DFT results

clean Mo(110) vs. a-Si3N4, σ(NH2) = 4.3 nm⁻², σ(NH) = 4.3 nm⁻², initial uptake of bis(tert-butylimido)bis(dimethylamido)molybdenum after the inhibitor (dimethylamino)trimethylsilane (100 Pa; a full layer wherever it stays), precursor at 10 Pa by transition-state theory on r²SCAN+rVV10 (no better than guessing on published processes) (remark: this method missed its lab check on sticking probabilities; first steps on ideal surfaces, not a film's selectivity; one patch of a glass that a learned potential made; the slab has a lower form; this approach missed its lab check on selectivity; uptake on Mo(110) may be too low) => log10 of the uptake rate on Mo(110) over that on Si3N4 (150 °C) -7.2